{"compound": "monoclinic HfZrTaTe4Se2", "space_group": "Cm", "method": "r²SCAN+rVV10", "heat of formation [eV per atom]": -0.96}
{"compound": "tetragonal intermetallic TiPd4", "space_group": "I4/m", "method": "PET-MAD-S 1.6 (machine-learned potential)", "heat of formation [eV per atom]": -0.53}
{"compound": "monoclinic CaTlI3 (calcium thallium iodide)", "space_group": "P21/m", "system": "ultrathin sheet, 3-layer slab", "method": "r²SCAN+rVV10", "conduction-band effective mass [mₑ]": 0.96}
{"compound": "rhombohedral intermetallic Ru3Ir3Co", "space_group": "R3m", "system": "(11-20) surface, 5.3 Å thin film", "method": "DFT-r2SCAN", "remark": "doubtful", "workfunction [eV]": 4.76}
{"compound": "monoclinic Sn5Te6 (tin telluride)", "space_group": "C2/m", "system": "In incorporated on the Sn sublattice (InSn) (site 1 of 3), 1 of 15 replaced", "method": "DFT-HSE06", "DOS within ~0.4 eV of EF [states/eV per atom]": 0.412}
{"compound": "orthorhombic CoNi3Si4 (cobalt nickel silicide)", "space_group": "Pmc21", "method": "DFT-r2SCAN", "heat of formation [eV per atom]": -0.48}
{"compound": "MgFe3C", "space_group": "R-3m", "system": "P substituting for C, 1 in 7", "method": "HSEsol", "cell spin magnetic moment [μB]": 54.1, "highest spin magnetic moment among all atomic sites [μB]": 2.724}
{"compound": "trigonal Ca3Cu2Ni2As4 (calcium copper nickel arsenide)", "space_group": "P-3m1", "system": "Hf incorporated on the Ca sublattice (HfCa) (next to 6 As and 6 Cu), 1 of 9 replaced", "method": "HSE12s", "DOS within ~0.4 eV of EF [states/eV per atom]": 0.325}
{"compound": "rhombohedral TaWS2Se2", "space_group": "R3m", "system": "neutral vacancy on the W sublattice (VW), relative to the pure elements, supercell of 24 atoms", "method": "r²SCAN+rVV10", "defect formation enthalpy ΔHf [eV]": 5.32}
{"compound": "hexagonal intermetallic MgScGa", "space_group": "P-62m", "system": "(10-10) surface, 18.1 Å thin film", "method": "MACE-MPA-0 (machine-learned potential)", "E_surf [J m-2]": 1.29}
{"compound": "tetragonal Pt5AgSi (platinum silver silicide)", "space_group": "P4/mmm", "system": "Ga incorporated on the Si sublattice (GaSi), 1 of 4 replaced", "method": "optB88-vdW", "DOS within ~0.4 eV of EF [states/eV per atom]": 0.753}
{"compound": "MgRh2In", "space_group": "Fm-3m", "system": "(110) surface, 6.6 Å film", "method": "vdW-DF3-opt1", "remark": "doubtful: it includes the strain energy of another functional's geometry", "E_surf [J m-2]": 1.78}
{"compound": "orthorhombic Cd3ZnS3Se", "space_group": "Amm2", "system": "Hg incorporated on the Cd sublattice (HgCd) (next to 2 S and 2 Se), 1 of 12 replaced", "method": "SevenNet-l3i5+D3(BJ) (machine-learned potential)", "energy of substitution [eV]": 0.92}
{"compound": "cubic platinum dinitride", "space_group": "Pa-3", "system": "W incorporated on the Pt sublattice (WPt), 1 of 8 replaced", "method": "r²SCAN+rVV10", "remark": "doubtful: it includes the strain energy of another functional's geometry", "energy of substitution [eV]": 1.05}
{"compound": "Sc4Co3Ga", "space_group": "P4/mmm", "system": "Zn substituting for Ga, 1 in 4", "method": "DFT-PBEsol", "energy of substitution [eV]": 0.48}
{"compound": "tetragonal intermetallic PtPd9Sn2", "space_group": "P4/mmm", "system": "Cd incorporated on the Sn sublattice (CdSn), 1 of 4 replaced", "method": "DFT-r2SCAN", "energy of substitution [eV]": 0.62}